Calculated properties

Compound, Space group, Functional, Result
Ga4AlInN4SbP, Cm, DFT-r2SCAN, average distance between Al and its 2 nearest neighbours 2.024 Å; average distance between In and its 2 nearest neighbours 2.203 Å
Al3Bi2GaP2, C2, DFT-HSE06, average distance between Al and its 2 nearest neighbours 2.395 Å; average distance between Ga and its 2 nearest neighbours 2.407 Å
Al2AsIn2N2P, Pmm2, DFT-r2SCAN, average distance between Al and its 2 nearest neighbours 1.979 Å
Sr6Ag3AlSn2 intermetallic, C2, DFT-r2SCAN, average distance between Al and its 2 nearest neighbours 2.743 Å; average distance between Sn and its 2 nearest neighbours 2.993 Å
AlGa4N4P, Cm, DFT-r2SCAN, average distance between Al and its 2 nearest neighbours 1.910 Å; average distance between Ga and its 2 nearest neighbours 1.976 Å